r2SCAN meta-GGA run on (10-1)-oriented Mg2Ni3O6 surface (No. 12) finished: ionization potential = 5.01 eV
r²SCAN+rVV10 run on CuPSe2 (Pbcn), (100) surface finished: ionization potential = 5.16 eV
r²SCAN+rVV10 run on InGaS2 (Pmn21), (010) surface finished: ionization potential = 6.53 eV
r2SCAN meta-GGA run on (11-2)-oriented CaLa2PdO6 surface (No. 14) finished: ionization potential = 5.40 eV
r²SCAN+rVV10 run on (0001)-oriented TlNdS2 surface (No. 166) (remark: 4f levels left out) finished: ionization potential = 4.61 eV
r2SCAN meta-GGA run on (100)-oriented Ca2TaN3 surface (No. 36) finished: ionization potential = 3.13 eV
r²SCAN+rVV10 run on (100)-oriented Li4ZnGa2SnO8 surface (No. 96) finished: ionization potential = 5.70 eV
r2SCAN meta-GGA run on Zr3N4 (Pnma), (001) surface finished: ionization potential = 5.31 eV
r2SCAN meta-GGA run on (100)-oriented Cu2SiTe2Se surface (No. 36) finished: ionization potential = 4.68 eV
r2SCAN meta-GGA run on strontium chlorapatite (Sr5(PO4)3Cl), (10-12)-oriented surface finished: ionization potential = 5.06 eV
r²SCAN+rVV10 run on (0001)-oriented AlGeSe3 surface (No. 148) finished: ionization potential = 6.06 eV
r2SCAN meta-GGA run on (31-1)-oriented BaIn4O7 surface (No. 15) finished: ionization potential = 5.79 eV